## Mo2 Re1 S8 W1 (Pmm2), +2% uniaxial deformation along [100]
r2SCAN+D3(BJ) results
maximum distance from Re to its first-shell neighbors: 2.399 angstrom
mean strain normal to the load axis: -0.484 %